[B2GP-PLYP-D3(BJ)//ωB97X-D3(BJ)] gaseous CuCp(thf), name: (cyclopentadienyl)(tetrahydrofuran)copper (remark: not checked against measurements; the ion is at best metastable; a dipole-bound anion wouldn't show in this basis): electron affinity (adiabatic, anion in loosely held pieces) = -0.12 eV
[PBEsol] β-Si3N4(0001) (NH2: 6.0 nm⁻², NH: 6.0 nm⁻²), band of the antisymmetric N-H stretch of weakly hydrogen-bonded NH2 bonded to Si (3 modes per cell) at the reacting site after the step N-H* + SiMe3(NMe2) → N-SiMe2(NMe2)* + CH4, 1.5 nm² per periodic cell (remark: the product may have lower forms): average bond length for the stretching mode = 1.022 angstrom
[rev-vdW-DF2] adsorbed Si(CH3)(OC(CH3)(CHC(CH3)(O))) species on the (110) facet of Mo: longest intra-adsorbate C-C bond length = 1.51 angstrom
[r²SCAN+rVV10] α-PbO2-type SnO2, at zero stress (remark: this method missed its lab check; the α-PbO2-type cell's phonons weren't tested): energy difference ΔE relative to the rutile structure = 40.8 meV per formula unit
[scalar-relativistic ωB97M-V] an isolated pair of neutral P and Ir atoms, lowest electronic state found, relative to the separate atoms (remark: not checked against measurements; lacks spin-orbit coupling, which matters here): interaction energy ΔE_int at 1.5 Å = 5.421 eV, interaction energy ΔE_int at 1.6 Å = 0.754 eV, interaction energy ΔE_int at 1.8 Å = -3.386 eV, interaction energy ΔE_int at 2 Å = -3.928 eV
[r2SCAN] amorphous In-Ga-Zn-O (In:Ga:Zn = 1:1:2), 12 non-hydroxyl O atoms (those within 4 Å of the defect) at interstitial H (charge +1; as a hydroxyl; nearest metals Ga at 2.4 Å, Zn at 2.5 Å, Ga at 3.2 Å, In at 3.3 Å and In at 3.6 Å) (remark: not checked against measurements; a learned potential made the glass; without the cell's charged background, about 0.2 eV higher per unit of positive charge): average initial-state O 1s BE shift vs. the same atoms in the defect-free cell = 0.09 eV
[ωB97M-V//ωB97X-D3(BJ)] complex formed between WCl5 and SiH(OSiH3)3 in the gas phase before they react to yield WHCl4 and SiCl(OSiH3)3, doublet; second reactant: a molecular model of a hydride; surface modeled: silica (remark: not checked against measurements; strong spin-orbit coupling is left out): ΔH(298 K) relative to separated reactants = -56.0 kJ/mol
[r²SCAN+rVV10] tetragonal HfO2:Sn (P42/nmc, Sn at 6.25% of cations), coherent with the (001) plane of the polar phase at -2% biaxial strain, in its own most stable orientation, one SQS supercell (Hf30Sn2O64) (remark: the tetragonal cell is distorted, and is tetragonal only on average): average Bader charge per Sn atom = 2.61 e, average Bader charge per Hf atom = 2.73 e, average Bader charge per O atom = -1.36 e
[RPBE + Boltzmann transport] Pd2LaSi2 (#139) (remark: the same calculation in r2SCAN missed its lab check): phonon-limited electron mean free path at 295 K along the a axis, calculated as ρλ divided by the phonon-limited resistivity = 5.86 nm, electron mean free path in the c direction at 295 K, as the ρλ product over the electron-phonon resistivity = 7.77 nm, a-axis electron mean free path at 295 K (current-weighted average) = 6.87 nm, electron mean free path along [001], weighted by contribution to the current, at 295 K = 8.40 nm
[r2SCAN] AlNi (#221), N-O pair (both atoms off-center substitutionals on Ni sites), CsCl prototype, 108 atoms in the defect-free supercell (remark: not checked against measurements; may include binding to the vacancies beside the guests; the two sharing one site, which wasn't tried, may be lower; the interaction reaches far, so further shells and periodic images may matter): maximum binding energy among the configurations examined (attraction positive) = 1.397 eV
[rev-vdW-DF2] AlMe3 adsorbed on Cu(100), with half a layer of Cl in fourfold hollows (c(2×2)), coverage 0.99 per nm², intact (remark: not checked against measurements; counts from the monomer, though the vapour can be largely dimers): binding energy to the surface (negative if bound) = -0.46 eV
[transition-state theory on optB88-vdW//r²SCAN+rVV10] bare Ru(0001), reaction HfCp(OMe)3 → Hf(C5H5)(OMe)2* + OMe* (HfCp(OMe)3 = (cyclopentadienyl)trimethoxohafnium) at a full inhibitor layer of bis(dimethylamino)dimethylsilane (bound by SiMe2(NMe2)2 → SiC6H17N2* + ½ H2; 1.9 per nm²), 1.57 nm² cell, gas at 10 Pa (remark: not checked against measurements; the inhibitors move aside, over an unknown barrier; the product can fall back, so it assumes a further step that takes 1 s; with estimated vibrations): log10 of the net rate per site in s⁻¹ at 150 °C, for this reaction in the absence of competing ones = -29.0, log10 of the net rate per site in s⁻¹ at 250 °C, for this reaction in the absence of competing ones = -27.2, log10 of the net rate per site in s⁻¹ at 350 °C, for this reaction in the absence of competing ones = -26.0
[HSE06 ΔSCF on r²SCAN+rVV10 geometries] SiO2 (amorphous, dried, strained and exposed Si, free OH: 1.4/nm²), C atom (bonded to 3 H and Si; C-Si 1.85 Å) of intact adsorbed SiMe2(NMe2)2, θ = 0.69 nm⁻² (remark: not checked against measurements; one small patch, and a learned potential made the glass; the surface is metastable, as it has a lower form): ΔBE(C 1s) relative to C bonded to 3 H and 1 Si in Me2Si(NMe2)2(g) = 1.19 eV
[ωB97M-V/SMD//B3LYP-D4] the aqueous oxidation of the Si-Ge bond of SiH(GeH3)2-GeH3 (a cluster model of SiGe) by HO2⁻, 3 further explicit waters, etchant at 1 mol/L, multistep oxidation (remark: this method missed its lab check; ωB97M-V's barriers for Ge and SiGe are far above those from measured etch rates): maximum Gibbs energy rise from the reactants or any minimum to a later transition state at 25 °C = 63.3 kJ/mol, log10 of the Eyring rate constant per bond (s⁻¹) at 25 °C and 1 M etchant = 1.7, log_10 of the second-order transition-state theory rate constant per bond in M⁻¹ s⁻¹ (25 °C, dilute limit) = 1.7
[a collision-limit estimate on ωB97M-V//PBE0-D3(BJ) with Lindemann falloff] gas-phase reaction Hdmap → CH3N(CH2)CH3 + CH3CHOH, Hdmap: 1-dimethylamino-2-propanol (remark: not checked against measurements): log10 of an upper bound on the rate constant in s⁻¹ at 300 °C, in 100 Pa of N2 = -9.1
[RPBE//rev-vdW-DF2] the reaction AlH(hfac)* → Al(hfac)* + H* on Rh(111), hfac: hexafluoroacetylacetonate: energy barrier for the surface reaction from the adsorbed initial state = 0.10 eV
[r2SCAN] amorphous ternary oxide containing indium and zinc in a mole ratio of 1 to 5, O atom (bonded to 4 Zn; 3.84 Å from the defect) at interstitial H (charge +1; as a hydroxyl; nearest metals Zn at 2.4 Å, Zn at 2.4 Å, Zn at 2.4 Å, Zn at 2.5 Å and Zn at 2.5 Å) (remark: not checked against measurements; a learned potential made the glass; without the cell's charged background, about 0.2 eV higher per unit of positive charge; with the core hole its sign may differ): ΔEB(O 1s, initial state) with respect to the pristine-film O average = -0.16 eV, initial-state O 1s core-level binding energy shift relative to the same atom in the defect-free structure = 0.02 eV
[PBEsol] tetragonal (P42/nmc) ZrO2 co-doped with 12.5 at.% Lu and 12.5 at.% Nb (cation basis), zero pressure, one Zr24Lu4Nb4O64 SQS (remark: not checked against measurements): tr(ε∞)/3 = 5.58
[r²SCAN with half a core hole] amorphous In-Ga-Zn-O (In:Ga:Zn = 3:1:2), hydroxyl's O at interstitial H (charge +1) (remark: such values missed their lab check; a learned potential made the glass; some sites include a lasting rearrangement of the glass): normalized first moment of the O K-edge absorption spectrum over 528–548 eV (1 eV broadening, calibrated to the measured ZnO peak, 16-site average) = 539.98 eV, normalized first moment of the O K-edge XAS over 528–548 eV (1 eV broadening, energy axis aligned to the experimental ZnO peak, lowest of 16 sites) = 539.21 eV, maximum over 16 sites of the intensity-weighted mean energy of the O K-edge absorption in the 528–548 eV range, with 1 eV broadening and calibration to the measured ZnO peak = 540.43 eV, O K-edge NEXAFS centroid variability between sites (1 SD, n = 16) = 0.28 eV, centroid of the O K-edge X-ray absorption spectrum from 528 to 548 eV, broadened by 1 eV, aligned to the experimental peak of ZnO and averaged over the 6 O sites coordinated by 2 In and 1 Zn = 540.02 eV, centroid of the O K-edge X-ray absorption spectrum between 528 and 548 eV, broadened by 1 eV, aligned to the experimental peak of ZnO and averaged over the 3 sites where O is coordinated by 3 In = 539.80 eV
[PBEsol ΔSCF on r²SCAN+rVV10 geometries] bare Si(100), with buckled dimers (p(2×2)), surface Si atom (bonded to H and 3 Si; 0.5 Å below the adsorbate-free surface's top heavy atom) beside intact adsorbed SiHMe3, coverage 0.85 per nm² (remark: its lab check passed, but had no case like this): binding energy Eb of the silicon 2p3/2 level with respect to the vacuum level of the surface without adsorbates (calibrated to one measured line) = 104.92 eV, Si 2p3/2 core-level shift with respect to the substrate line = 0.58 eV
[r2SCAN] TiSi (#62), titanium on the silicon site: relaxation volume in a 96-site supercell = 7.7 Å3, QTAIM charge of the Ti antisite atom = 0.44 e, m_Ti (antisite) = 0.80 μ_B
[r²SCAN + Boltzmann transport] Si-terminated MnP-type NiSi(001) roughened by 0.5 monolayer of its own atoms on random lattice sites, sample mean, N = 2, first interlayer spacing as cut 0.59 Å to the next (Ni) layer, 103 Å² per surface cell (remark: this method missed its lab check on pure metals; the bare face reconstructs in this cell): surface diffuseness 1 − p (0 = fully specular) = 0.637, surface-scattering contribution to the resistivity–thickness product per surface, thick-film limit, averaged over current directions = 11.26 μΩ cm nm, surface-scattering contribution to the resistivity–thickness product per surface, thick-film limit, current along [010] = 15.98 μΩ cm nm, surface-scattering contribution to the resistivity–thickness product per surface, thick-film limit, current along [100] = 6.59 μΩ cm nm
[ωB97M-V//ωB97X-D3(BJ)] gas-phase dissociative electron attachment e⁻ + HfCpH → HfCp⁻ + H (remark: not checked against measurements; a ground state's spin is unsure; spin-contaminated; a structure keeps a stray imaginary mode): thermodynamic threshold (T = 0 K) = 2.87 eV
[HSE06-D3(BJ)//r²SCAN+rVV10] hydroxylated wurtzite ZnO(0001), with 5.6 bridging OH per nm², MoO2Cl2 adsorbed, 1.08 nm² cell (remark: not checked against measurements; includes a rearrangement of the surface; the polar slab has an unscreened field): adsorption energy of the intact molecule, negative when bound = -3.88 eV
[LAK ΔSCF on r²SCAN geometries] low-density amorphous structure of InGaZnO4 at 4.75 grams per cubic centimetre, In atom (neighbours O at 2.03, 2.12 and 2.17 Å; H at 1.71 Å; nearest metal Zn at 3.03 Å; 1.71 Å from the defect) at an O vacancy holding two H (charge 0; as two H on metals; the missing O was bonded to 2 In and 1 Zn; nearest metals In at 2.1 Å, In at 2.5 Å, Zn at 2.5 Å, Zn at 2.6 Å and Zn at 3.7 Å) (remark: not checked against measurements; a learned potential made the glass): ΔBE(In 3d) relative to the In mean in the defect-free film = 0.24 eV
[RPBE-D3//r²SCAN+rVV10] CoCp2 adsorbed on bare anatase TiO2(101), non-dissociative adsorption, θ = 0.86 nm⁻² (remark: not checked against measurements; the gap nearly closes, so it's sensitive to the cell and method): binding energy to the surface (negative if bound) = -1.34 eV
[PBEsol] Σ83 (735)[11-2] symmetric tilt grain boundary in bcc W (remark: the same calculation in r2SCAN missed its lab check): EGB = 2.629 J/m2
[LC-ωPBE-D3(BJ)/SMD//B3LYP-D4 with no outer waters] aqueous equilibrium [CrO3F]⁻ + HF ⇌ [CrO2F2(OH)]⁻ (remark: not checked against measurements, and ωB97M-V/SMD's mean absolute error on binding constants is 8.1 log units): log10(Keq) at T = 25 °C = -11.8
[r2SCAN] rocksalt ZrN, indium on the zirconium site (remark: not checked against measurements): defect relaxation volume = 1.8 Å3, strain derivative of the formation energy under tensile biaxial strain in the (001) plane = -46 meV/%, dE_f/dε (uniaxial stress ∥ [100], tensile ε > 0) = -19 meV/%
[ωB97M(2) with measured sublimation enthalpies and rev-vdW-DF2's formation energy of the solid] reaction 3 Ir(C2H4)2Cp(g) + SiHCl3(g) + 5/2 H2(g) → Ir3Si(s) + 3 CpH(g) + 6 C2H4(g) + 3 HCl(g) (remark: the same calculation in ωB97M-V missed its lab check): ΔH_rxn(298 K) = 3.44 eV
[r2SCAN] amorphous In-Ga-Zn oxide (In:Ga:Zn = 2:1:1), O atom (bonded to 4 In; 3.58 Å from the defect) at an O vacancy (charge +2; the missing O was bonded to 1 In and 2 Ga; nearest metals In at 2.1 Å, Ga at 2.6 Å, Ga at 2.7 Å, Zn at 3.2 Å and In at 3.3 Å) (remark: such values missed their lab check; a learned potential made the glass): nuclear quadrupole coupling constant C_Q of ¹⁷O = -2.39 MHz, electric-field-gradient (EFG) asymmetry η = 0.43
[r2SCAN] amorphous ternary oxide containing indium and gallium in a mole ratio of 3 to 1, In atom (bonded to 6 O; 3.50 Å from the defect) (the lower in shift of 2 such) at an O vacancy holding two H (charge +2; as one H on metal and a hydroxyl; the missing O was bonded to 1 In and 2 Ga; nearest metals Ga at 1.7 Å, Ga at 2.2 Å, In at 2.4 Å, In at 3.2 Å and Ga at 3.4 Å) (remark: not checked against measurements; a learned potential made the glass; includes a lasting rearrangement of the glass; without the cell's charged background, about 0.2 eV higher per unit of positive charge; with the core hole its sign may differ): ΔEB(In 1s, initial state) with respect to the pristine-film In average = 0.06 eV, initial-state In 1s core-level binding energy shift relative to the same atom in the defect-free structure = 0.00 eV